{"compound": "K4NaLiB2P4", "space_group": "#8", "method": "PET-OMAD-S (machine-learned potential)", "volume per atom [Å3/atom]": 25.2}